First-principles data

We ran GGA-PBEsol on CuCoSnSe4 (space group Imma) (+3% biaxial strain in the (001) plane, other dimensions held) and found that its density of states within about 0.4 eV of the Fermi level is 0.420 states/eV per atom, its energy relative to the unstrained cell is 18.41 meV/atom and its mean in-plane stress, positive in tension is 4.462 GPa.

We ran r²SCAN on MnFe8Pd2Ni (space group Pmm2) (-1.2% uniaxial strain along [001]) and found that its density of states within about 0.4 eV of the Fermi level is 0.736 states/eV per atom, its spin polarisation near the Fermi level is -58.86 % and its largest spin moment on one atom is 3.190 μB.

When monoclinic IrMoRu5W (space group C2) is calculated with SOGGA11, the density of states within about 0.4 eV of the Fermi level is 0.849 states/eV per atom.

When monoclinic GeMn16Pb (space group C2/m) is calculated with LDA, the density of states within about 0.4 eV of the Fermi level is 1.243 states/eV per atom.

We ran WC on Ba2MnZn2As2O2 (space group I4/mmm) (spins alternating (110) planes) and found that its density of states within about 0.4 eV of the Fermi level is 0.142 states/eV per atom and its largest spin moment on one atom is 4.154 μB.

We ran GGA-PBEsol on monoclinic Si8TaW3 (space group C2/m) and found that its density of states within about 0.4 eV of the Fermi level is 0.214 states/eV per atom.

We ran r²SCAN on Magnéli phase O15V8 (under uniaxial strain of +2.25% in the [010] direction, other dimensions fixed) and found that its density of states within about 0.4 eV of the Fermi level is 0.398 states/eV per atom, its spin polarisation near the Fermi level is 99.85 %, its largest spin moment on one atom is 1.226 μB, its energy relative to the unstrained cell is 5.717 meV/atom and its uniaxial stress, positive in tension is 8.001 GPa.

We ran HSE06 on trigonal Pt3Se5Te3Zr (space group P3m1) ([11-20]–[1-100] shear strain: +2.25%) and found that its density of states within about 0.4 eV of the Fermi level is 0.211 states/eV per atom.

We ran r2SCAN-L on triclinic MoNb2S6Se2W (space group P1) (-3% isotropic strain within the (001) plane) (remark: doubtful: the cells may differ in a second way, such as a distortion that only some of them made, so their differences needn't come from the stated change) and found that its density of states within about 0.4 eV of the Fermi level is 0.484 states/eV per atom.

We ran GGA-PBEsol on AgFe2SbTe4 (space group Aem2) (+2.4% biaxial strain in the (001) plane) and found that its density of states within about 0.4 eV of the Fermi level is 0.800 states/eV per atom, its spin polarisation near the Fermi level is 4.44 %, its largest spin moment on one atom is 2.704 μB, its energy relative to the unstrained cell is 3.938 meV/atom and its mean in-plane stress, positive in tension is 0.873 GPa.

We ran MS-B86bl on orthorhombic AlO4W (space group Immm) (external pressure of 5 GPa) (remark: doubtful: the cells may differ in a second way, such as a distortion that only some of them made, so their differences needn't come from the stated change) and found that its density of states within about 0.4 eV of the Fermi level is 0.229 states/eV per atom.

We ran HSE06+D3(BJ) on trigonal Mo3NbSe7Te (space group P3m1) (+1% isotropic strain within the (0001) plane) (remark: doubtful: the average over energy may be far from the value at the Fermi level itself, and can even change the other way) and found that its density of states within about 0.4 eV of the Fermi level is 0.190 states/eV per atom.

We ran PBEsol+D3(BJ) on cubic CuGaS2 (space group F-43m) and found that its density of states within about 0.4 eV of the Fermi level is 0.253 states/eV per atom.

We ran N12 on tetragonal In5Ni (space group I4/mcm) (+1.5% isotropic strain within the (001) plane) and found that its density of states within about 0.4 eV of the Fermi level is 0.375 states/eV per atom.

We ran rVV10 on Mg3CdHf4Ni6 (space group Pm) (remark: doubtful: the average over energy may be far from the value at the Fermi level itself, and can even change the other way) and found that its density of states within about 0.4 eV of the Fermi level is 0.720 states/eV per atom.

We ran MS-PBEl on cubic O8Sr6Ta (space group Fm-3m) and found that its density of states within about 0.4 eV of the Fermi level is 0.255 states/eV per atom.

We ran GGA-PBEsol on trigonal Mo3N6TiV2 (space group P3m1) and found that its density of states within about 0.4 eV of the Fermi level is 0.446 states/eV per atom.

When CoPdB2 (space group P21/c) (+1% uniaxial strain along [010]) is calculated with GGA-PBEsol, the density of states within about 0.4 eV of the Fermi level is 0.477 states/eV per atom, the energy relative to the unstrained cell is 0.613 meV/atom and the uniaxial stress, positive in tension is 2.155 GPa.

When orthorhombic Co2Si2U (space group Fmmm) is calculated with LDA, the density of states within about 0.4 eV of the Fermi level is 1.778 states/eV per atom and the largest spin moment on one atom is 1.133 μB.

When rhombohedral NiPd3Sb6Sn2 (space group R-3) (+0.5% isotropic strain within the (10-10) plane) is calculated with r²SCAN, the density of states within about 0.4 eV of the Fermi level is 0.405 states/eV per atom, the energy relative to the unstrained cell is 0.340 meV/atom and the mean in-plane stress, positive in tension is 0.495 GPa.

When monoclinic AsBa4In4P3 (space group Pm) is calculated with SG4, the density of states within about 0.4 eV of the Fermi level is 0.231 states/eV per atom.

We ran r²SCAN on MnFe5Ni2 (space group P42/mmc) and found that its density of states within about 0.4 eV of the Fermi level is 0.790 states/eV per atom, its spin polarisation near the Fermi level is -64.18 %, its largest spin moment on one atom is 3.259 μB and its energy relative to the I4/mmm order is -15.76 meV/atom.

When hexagonal ordered Mo0.5W0.5N (space group P-6m2) (external pressure of 20 GPa) is calculated with HSE06, the density of states within about 0.4 eV of the Fermi level is 0.403 states/eV per atom.

When Mg4Zn2STe5 (space group P3m1) (on the lattice of Mg4Sn2STe5) is calculated with HSE03+SOC, the density of states within about 0.4 eV of the Fermi level is 0.119 states/eV per atom.